DFT results

compound & symmetry & case & functional & result \\
\hline
orthorhombic Ag3In & Pmmn & - & DFT (LDA) & density of states within about 0.2 eV of the Fermi energy 0.312 states/eV per atom \\
rhombohedral Zn2Ga3Al6 & R-3m & neutral gallium monovacancy (site 1 of 2), 44-atom cell, from the pure elements & PET-MAD-S 1.6 (machine-learned potential) & energy of formation 0.07 eV \\